Computed values

compound  space group  system  theory  result
Sc3TiN4  Pm-3m  -  LDA  density of states within about 0.4 eV of the Fermi level 0.175 states/eV per atom
Al2Ti5C3 MAX phase  -  tin incorporated on the titanium sublattice (SnTi) (site 3 of 3), 1 in 20  HSE  density of states within about 0.4 eV of the Fermi level 0.246 states/eV per atom
AlZnMg  P-62m  cadmium incorporated on the magnesium sublattice (CdMg), 16.7% Cd  r²SCAN  density of states within about 0.4 eV of the Fermi level 0.312 states/eV per atom
SnFe3C  Pm-3m  -  HISS  density of states within about 0.4 eV of the Fermi level 0.019 states/eV per atom
ZnNiCoZr  F-43m  -  HSE  density of states within about 0.4 eV of the Fermi level 0.576 states/eV per atom
SnTi3  Pm-3m  zinc incorporated on the tin sublattice (ZnSn), 12.5% Zn  GGA-PBEsol  density of states within about 0.4 eV of the Fermi level 1.419 states/eV per atom
IrRuO4  P21/c  -  r²SCAN  density of states within about 0.4 eV of the Fermi level 0.553 states/eV per atom; energy of mixing from RuO2 and IrO2 in the Pa-3 structure -10.14 meV/atom
NiRuSi  Pnma  -  v2-sregTM  density of states within about 0.4 eV of the Fermi level 0.806 states/eV per atom
FeCo4Ni2Pd  Pm  -  r²SCAN  density of states within about 0.4 eV of the Fermi level 0.882 states/eV per atom; spin polarisation near the Fermi level -67.91 %; largest spin moment on one atom 3.005 μB; energy of mixing from FeCo4Pd3 and FeCo4Ni3 in the Pm structure 14.10 meV/atom
Cu4YCa2Ge4  C2/m  -  r2SCAN+rVV10  density of states within about 0.4 eV of the Fermi level 0.383 states/eV per atom
L12 Rh3V  -  -  r²SCAN  density of states within about 0.4 eV of the Fermi level 0.675 states/eV per atom
Nb2TaTiC3  R3m  neutral tantalum-on-titanium antisite (TaTi), 28-atom cell  HSE  density of states within about 0.4 eV of the Fermi level 0.342 states/eV per atom